DFT results

Calculations on AlP (F-43m) with Si on 6.25% of the P sites (1.5×10²¹ cm⁻³) (periodic array of neutral dopants, at the undoped r2SCAN lattice, no spin-orbit coupling) with LAK on r2SCAN geometries (remark: not checked against measurements; its carriers are neither clearly free nor bound) yield a doping-induced conduction band edge shift (aligned at the host cores) of 0.068 eV, a fraction of spectral weight preserved at the conduction band edge of 99 % and a Si character of the CBM of 2.1 %. Calculations on hexagonal ZnO (P63mc) with Mn substituting for 6.25% of the Zn atoms (2.6×10²¹ cm⁻³) (neutral dopants arranged periodically, fixed undoped r2SCAN cell, without spin-orbit interaction) with LAK on r2SCAN geometries (remark: not checked against measurements) yield a doping-induced conduction band edge shift (aligned at the host cores) of 0.072 eV, a fraction of spectral weight preserved at the conduction band edge of 99 %, a Mn character of the CBM of 2.7 % and an energy of the minority-spin conduction band edge relative to the majority-spin edge of 0.075 eV. Calculations on GaN (P63mc) with As on 6.25% of the N sites (2.7×10²¹ cm⁻³) (periodic array of neutral dopants, at the undoped r2SCAN lattice, no spin-orbit coupling) with TASK on r2SCAN geometries (remark: not checked against measurements) yield a doping-induced conduction band edge shift (aligned at the host cores) of 0.004 eV, a fraction of spectral weight preserved at the conduction band edge of 85 % and an As character of the CBM of 0.8 %. With HSE06 on r2SCAN+rVV10 geometries, we obtain for 2H-MoS2 (P63/mmc) with a substitutional Si_S density of 7.7×10²⁰ cm⁻³ (2.08% of the S sublattice) (ordered uncharged dopants in a bulk layered crystal, r2SCAN+rVV10-optimized lattice of the undoped material, spin-orbit effects ignored) (remark: not checked against measurements) a doping-induced conduction band edge shift (aligned at the host cores) of 0.013 eV, a fraction of spectral weight preserved at the conduction band edge of 96 % and a Si character of the CBM of 0.1 %. Calculations on InGaZnO4 (R3m) with B on 25% of the Zn sites (3.1×10²¹ cm⁻³) (crystal with Ga and Zn in separate layers, periodic array of neutral dopants, at the undoped r2SCAN lattice, site symmetry m, no spin-orbit coupling) with HSE06 on r2SCAN geometries (remark: not checked against measurements; the host is distorted throughout the cell; another form is close in energy, and other methods may prefer it) yield a doping-induced conduction band edge shift (aligned at the host cores) of -0.371 eV, a fraction of spectral weight preserved at the conduction band edge of 93 % and a B character of the CBM of 1.0 %.